Computed values

[ωB97M-V//ωB97X-D3(BJ)] product complex of the gas-phase silylation Cu(Me-amd) + SiH4 → Cu(SiH3) + HMe-amd, singlet; HMe-amd: N,N'-dimethylacetamidine, Me-amd: N,N'-dimethylacetamidinate (remark: not checked against measurements): enthalpy at 298 K relative to the separated reactants = -150.7 kJ/mol
[r2SCAN-D4//ωB97X-D3(BJ)] the product complex of the gas-phase ligand exchange Ir(hfac)(CO)2 + AlH3 → IrH(CO)2 + AlH2(hfac), singlet; hfac: hexafluoroacetylacetonate (remark: not checked against measurements): enthalpy at 298 K relative to the separated reactants = -283.6 kJ/mol
[PBE0-D3(BJ)//ωB97X-D3(BJ)] product complex of the gas-phase ligand exchange Mo(N(CH3)2)4 + SiH2Cl2 → Mo(N(CH3)2)3Cl + SiH2ClN(CH3)2, singlet (remark: not checked against measurements): enthalpy at 298 K relative to the separated reactants = -73.6 kJ/mol
[r2SCAN-D4//ωB97X-D3(BJ)] the product complex of the gas-phase oxygen transfer RhCp + N2O → RhOCp + N2, triplet (remark: not checked against measurements): enthalpy at 298 K relative to the separated reactants = -275.6 kJ/mol
[r2SCAN-D4//ωB97X-D3(BJ)] intermediate in the gas-phase ligand-exchange reaction YCl₃ + BH₃ → YHCl₂ + BH₂Cl, singlet, with both the old and the new bonds (remark: not checked against measurements): enthalpy at 298 K relative to the separated reactants = -126.4 kJ/mol
[ωB97M-V//ωB97X-D3(BJ)] product complex for the gas-phase abstraction reaction PtF₆ + SiH₃ → PtF₅ + SiH₃F, doublet (remark: not checked against measurements; strong spin-orbit coupling is left out): enthalpy at 298 K relative to the separated reactants = -568.1 kJ/mol
[PW6B95-D3(BJ)//ωB97X-D3(BJ)] product complex of the gas-phase reaction Si(CH3)2(N(CH3)2)2 + cyclo[NHSiH2NHSiH2] → Si(CH3)2(N(CH3)2)(cyclo[NSiH2NHSiH2]) + HN(CH3)2, singlet; second reactant: a molecular model of a silazane ring of two Si; surface modeled: silicon nitride (remark: not checked against measurements; a structure keeps a stray imaginary mode): enthalpy at 298 K relative to the separated reactants = -65.2 kJ/mol
[PW6B95-D3(BJ)//ωB97X-D3(BJ)] product complex for Si(CH₃)₃(OCH₃) + Si(O)(OSiH₃)₃ → Si(CH₃)₃(OCH₂) + Si(OH)(OSiH₃)₃ in the gas phase, doublet; second reactant: a molecular model of a non-bridging oxygen, which is an Si-O radical; surface modeled: silica (remark: not checked against measurements): enthalpy at 298 K relative to the separated reactants = -145.3 kJ/mol